Computed values

According to LDA, MgZnTe2 (P-4m2) (remark: doubtful; without LO-TO splitting) has a highest optical phonon frequency at Γ of 299 cm⁻¹. According to PBE, Ga3NPAs (Cm) (+2% biaxial strain in the (001) plane) has a calculated electronic band gap of 0.00 eV. According to PET-OMat-S (machine-learned potential), LaMnAu2 (P4/mmm) has a lowest zone-center optical phonon frequency (negative if imaginary) of 57.90 cm⁻¹. At the MACE-MPA-0+D3(BJ) (machine-learned potential) level, Mg2Zn3O5 (Imm2) (+1% biaxial strain in the (010) plane) shows an E_strained − E_unstrained of 1.676 meV per atom and a mean in-plane stress (negative in compression) of 2.218 GPa. According to PBE, Y2ScInN4 (R3m) (-0.5% biaxial strain in the (11-20) plane) has a unit cell dimension a of 3.377 angstrom, a length of lattice vector c of 32.44 angstrom, a theoretical density of 6.097 g/cm3, a ⟨dNN⟩ of 2.348 angstrom, a minimum first-shell distance around Sc of 2.280 angstrom and a longest Sc–neighbour distance in the first coordination sphere of 2.356 angstrom. At the rSCAN level, ZrW3Si4 (Pmm2) (+4.5% shear strain between [001] and [010]) shows a density of states within about 0.2 eV of the Fermi energy of 0.381 states/eV per atom. At the WC level, marcasite ferrous disulfide (+1.5% biaxial strain in the (001) plane) (remark: doubtful) shows a hole effective mass (harmonic mean over directions) of 0.878 m_e. According to PBE, Ti5C2N3 (C2/m) (+0.5% biaxial strain in the (001) plane) has an average volume per atom of 9.9 Å³/atom. According to PBEsol, ScInN2 (P3m1) (+1.5% biaxial strain in the (0001) plane, other dimensions held) has an εs of 13.8. According to PBE, RuCo2PdSi8 (Pmmm) (remark: doubtful: it includes the strain energy of another functional's geometry) has a formation energy of -0.30 eV atom⁻¹. At the HSE06+D3(BJ) level, GeSi3O8 (Cmmm) (-2.25% uniaxial strain along [010]) shows a calculated electronic band gap of 5.83 eV. At the PBEsol level, Pb2BiTaO6 (I4/m) shows an electron effective mass of 0.39 m_e.